crystal & space group & system & functional & remark & result \\
\hline
O8 Pb1 Sc4 Sr1 & P$\bar{3}$1m & - & SCAN+rVV10 & doubtful & direction-averaged hole mass m$_h$ (harmonic mean) 3.280 m₀ \\
F8 Ge2 Zr1 & C2/m & +1% uniaxial deformation along [010], cell otherwise fixed & rev-vdW-DF2 & - & direction-averaged hole mass m$_h$ (harmonic mean) 1.532 m₀; ΔE vs. the undeformed cell 0.431 meV atom⁻¹; uniaxial tensile stress (negative in compression) 1.104 GPa \\